Calculated properties

With PBEsol, we obtain for scandium copper sulfide (ScCuS2) (space group P3m1, #156) an energy of formation of -1.35 eV/atom.

With PBEsol, we obtain for InGaAsP3 (space group P3m1, #156) an energy of formation of -0.03 eV/atom.

With PET-OMat-S+D3(BJ) (machine-learned potential), we obtain for Mg2PI (space group R-3m, #166) an energy of formation of -0.90 eV/atom.

Calculations on zinc-blende cadmium selenide (space group F-43m, #216) with PBE yield an energy of formation of -0.63 eV/atom. Experimentally, CdSe (P63mc) has a formation enthalpy of -144.8 kJ/mol.

With LDA, we obtain for TiAgAl2 intermetallic (space group P4/mmm, #123) an energy of formation of -0.35 eV/atom.

With PBEsol, we obtain for lithium yttrium telluride (LiYTe2) (space group R-3m, #166) an energy of formation of -1.31 eV/atom.

With PET-MAD-S 1.6 (machine-learned potential), we obtain for fluorite-type PtGa2 (space group Fm-3m, #225) an energy of formation of -0.63 eV/atom.

With r²SCAN, we obtain for cadmium magnesium sulfide (CdMgS2) (space group P3m1, #156) an energy of formation of -1.22 eV/atom.